* amorphous InGaZnO4 (cooled at 3 K/ps), Zn atom (bonded to 4 O; 3.95 Å from the defect) at an O vacancy (charge 0; the missing O was bonded to 2 In, 1 Ga and 1 Zn; nearest metals Zn at 1.5 Å, In at 1.9 Å, Ga at 2.1 Å, In at 3.0 Å and Ga at 3.6 Å): r2SCAN (remark: such values missed their lab check; a learned potential made the glass; includes a lasting rearrangement of the glass) quadrupole coupling C_Q of ⁶⁷Zn -25.1 MHz, field-gradient asymmetry η 0.86